DFT results

## Ag$_2$Ti [P4/nmm, no. 129]
PBEsol results
minimum optical phonon frequency ω$_{min}$ at the Γ point (imaginary modes negative): 71.01 1/cm
300 K lattice-scattering resistivity in the basal plane: 13.43 μΩ-cm
phonon-limited electrical resistivity ρ$_c$ at room temperature: 17.19 μΩ-cm
electron-phonon coupling strength λ: 0.463
electron mean free path (EMFP) at room temperature: 12.18 nm